Crystal	Space group	Case	Functional	Remark	Result
GeS (germanium monosulfide)	P3m1	-	r2SCAN+rVV10	-	rms displacement at 298 K (Ge, c) 0.149 Å; rms displacement at 298 K (Ge, perpendicular to c) 0.123 Å; rms displacement at 298 K (S, c) 0.172 Å; rms displacement at 298 K (S, perpendicular to c) 0.106 Å
CuSi2P3	Cc	-	GW (G₀W₀@r2SCAN)	-	calculated least direct gap 1.05 eV; calculated band gap with spin-orbit coupling 1.05 eV; calculated least direct gap with spin-orbit coupling 1.05 eV
Sn2AuPtBa	P4/nmm	-	DFT-r2SCAN	-	field gradient Vzz (Pt) -1.48 ×10²¹ V/m²; field gradient's asymmetry (Pt) 0.00
AuCs3Ge4	Pmmn	-	HSE06+SOC	-	undoped Seebeck coefficient (600 K) 101 μV/K
wurtzite-derived Mg2PN3	-	oxygen incorporated on the nitrogen sublattice (O_N), Wyckoff position 8b at (0.14, 0.2, 0.55), most favourable chemical potential limit for the defect	r2SCAN with HSE06 band edges	-	formation energy with Fermi level at valence band top (charge +1) -1.28 eV
half-Heusler GaPtTa	-	gallium vacancy defect (Vac_Ga)	DFT-HSE06	further charges may be stable	transition level above valence band (+1/0) 0.66 eV; transition level below conduction band (+1/0) 0.97 eV; transition level above valence band (0/-1) 0.78 eV; transition level below conduction band (0/-1) 0.85 eV; transition level above valence band (-1/-2) 0.98 eV; transition level below conduction band (-1/-2) 0.65 eV
Ho2Se3	Fddd	-	r2SCAN+rVV10 and r2SCAN	-	hole polaron mass 1.1 m_e
OsRuTe4	P2/m	189Os Mössbauer resonance	DFT-r2SCAN	-	quadrupole coupling (Os) -8.07 mm/s; field gradient Vzz (Os) -11.3 ×10²¹ V/m²; field gradient's asymmetry (Os) 0.52
Au2NiZr6	P-62m	-	DFT-r2SCAN	-	quadrupole coupling size (Au) 434 MHz; highest NQR line (Au) 217 MHz
GeAt4O12	P-1	nickel incorporated on the astatine sublattice (Ni_At), Wyckoff 2i, at 0.01 0.72 0.33 in direct coordinates	r2SCAN with HSE06 band edges	-	transition level above valence band (+1/0) 0.89 eV
Li2SrSiO4	P3121	holes	HSE06+SOC	The holes are so heavy that they may hop rather than move in bands, which the calculation assumes	Seebeck coefficient at 300 K (doping 1e+18 per cm³) 732 μV/K; Seebeck coefficient at 300 K (doping 1e+19 per cm³) 533 μV/K; Seebeck coefficient at 300 K (doping 1e+20 per cm³) 336 μV/K; Seebeck coefficient at 300 K (doping 1e+21 per cm³) 146 μV/K
Ir2ScO6	P-31m	193Ir Mössbauer resonance	DFT-r2SCAN	-	quadrupole splitting (Ir) 1.17 mm/s; field gradient Vzz (Ir) 7.59 ×10²¹ V/m²; field gradient's asymmetry (Ir) 0.00
AuTm3O6	P-1	-	DFT-r2SCAN	-	field gradient Vzz (Au) 11.9 ×10²¹ V/m²; field gradient's asymmetry (Au) 0.60; quadrupole coupling size (Au) 157 MHz; highest NQR line (Au) 83.2 MHz
amorphous Si91La9 oxide	-	-	r2SCAN+U with HSE06's shift	a learned potential made the glass	calculated Tauc gap 6.675 eV; refractive index at 633 nm 1.529
AuAgTi2	Pmma	-	DFT-r2SCAN	-	field gradient Vzz (Au) -18.6 ×10²¹ V/m²; field gradient's asymmetry (Au) 0.29; quadrupole coupling size (Au) 246 MHz; highest NQR line (Au) 125 MHz
MgCu2SiSeS3	Cm	manganese incorporated on the magnesium sublattice (Mn_Mg), Δμ at the growth limit of lowest defect ΔH_f	r2SCAN with HSE06 band edges	-	formation energy with Fermi level in mid gap -0.02 eV
YAl3C3	P63/mmc	holes	r2SCAN+SOC	The undoped crystal's own electrons and holes change the coefficient by 10 μV/K or more up to 10¹⁸ per cm³ at 300 K, up to 10¹⁹ at 600 K and up to 10²⁰ at 900 K, and the second set's often at heavier doping and lower temperature too. Those values, of which some even have their sign reversed, hang on the gap, and on giving electrons and holes the same relaxation time. r2SCAN usually makes a gap too narrow. HSE06 gives these bands a gap of 0.60 eV	Seebeck coefficient at 900 K (doping 1e+19 per cm³) -20 μV/K
CrZnTeO6	P-31c	-	r2SCAN+SOC	-	magnetic anisotropy constant 0.061 MJ/m³; magnetic anisotropy energy 0.037 meV per magnetic atom
In4AuPd3Ba2	P-4m2	197Au Mössbauer resonance	DFT-r2SCAN	-	quadrupole splitting (Au) 2.35 mm/s; field gradient Vzz (Au) 22.2 ×10²¹ V/m²; field gradient's asymmetry (Au) 0.00
FeNbSc	Amm2	-	r2SCAN+SOC	-	magnetic anisotropy constant 0.040 MJ/m³; magnetic anisotropy energy 0.013 meV per magnetic atom
Cu2Au	I4/mmm	-	DFT-r2SCAN	-	field gradient Vzz (Au) -7.62 ×10²¹ V/m²; field gradient's asymmetry (Au) 0.00
V2MnRh3	Cmmm	-	r2SCAN+SOC	-	magnetic anisotropy constant 0.54 MJ/m³; magnetic anisotropy energy 0.092 meV per magnetic atom
Sn2MnSe3	Pnma	-	DFT-r2SCAN	-	Neel temperature 62 K; mean field temperature 206 K
P-62m Pd2Si(10-10) on P3121 BeF2(10-11)	-	-	r2SCAN+rVV10 with HSE06 band edges	this method failed a lab check: a barrier's change between two metals on one substrate	electron barrier 3.88 eV; hole barrier 7.19 eV